We ran r2SCAN+SOC on the (110) Zr$_2$VN$_2$ surface in C2/m (4.1 Å film) and found that its calculated electronic band gap is 0.00 eV.